WC run on tetragonal AlFeGe [P4/nmm, #129] finished: density of states within about 0.4 eV of the Fermi energy = 0.632 states/eV per atom
MS2 run on monoclinic W2OF8 [C2/m, #12] (remark: doubtful: the cells may be in different spin or electronic states, so their differences needn't come from the stated change) finished: calculated band gap = 0.00 eV
DFT (PBEsol) run on tetragonal Fe2LaC2 [I4/mmm, #139], (001) biaxial strain, ε_∥ = +4.5%, ε_⊥ = 0 finished: softest optical mode frequency at q = 0 (negative if unstable) = 83.47 cm⁻¹
DFT (PBEsol) run on orthorhombic Nb2TaAsSb2 [Imm2, #44] (remark: without LO-TO splitting) finished: highest Γ-point phonon frequency = 253 cm⁻¹
Stillinger-Weber (force field) run on Hg5SSe4 [I-4m2] finished: softest optical mode frequency at q = 0 (negative if unstable) = 35.99 cm⁻¹
DFT (PBEsol) run on trigonal AlHgTeBr [P3m1, #156] finished: ΔH_f = -0.50 eV per atom
PET-MAD-S 1.6 (machine-learned potential) run on orthorhombic Mo3NbTaHf [Cmm2, #35] finished: isotropic shear modulus μ (Hill approximation) = 59.03 GPa, Hill-averaged Young's modulus = 157.2 GPa, ν_VRH = 0.331, aggregate compressional wave velocity V_P = 4.438 km s⁻¹, transverse sound velocity v_t of the polycrystalline aggregate = 2.229 km s⁻¹, Debye temperature (elastic) = 288.1 K
HSE06 hybrid DFT run on HfMo2O [Cmmm] finished: calculated band gap = 0.00 eV
PET-OMAD-S (machine-learned potential) run on rhombohedral PbSi3Ge4 [R3m, #160] finished: isotropic shear modulus μ (Hill approximation) = 30.01 GPa, Hill-averaged Young's modulus = 77.84 GPa, elastic modulus C11 = 107.0 GPa, elastic modulus C12 = 41.71 GPa, elastic modulus C13 = 39.35 GPa, elastic modulus C33 = 120.6 GPa
r2SCAN meta-GGA run on rhombohedral BaAs2B2O7 [R32, #155] finished: a-axis length = 4.933 Å, lattice constant c = 21.92 Å, density ρ = 4.538 g/cm^3, nearest-neighbor distance averaged over all atoms = 1.631 Å, average nearest-neighbor distance around As (CN = 3) = 1.779 Å
r2SCAN meta-GGA run on Tl3VSe4 [I-43m], +4.5% biaxial strain in the (111) plane, other dimensions held finished: nearest-neighbor distance averaged over all atoms = 2.661 Å, shortest V nearest-neighbour distance = 2.282 Å, longest V–X distance (X = first-shell neighbor) = 2.292 Å
PET-MAD-S 1.6 (machine-learned potential) run on orthorhombic copper germanium sulphide (Cu2GeS3) [Imm2, #44] finished: cell volume per atom = 18.3 Å^3/atom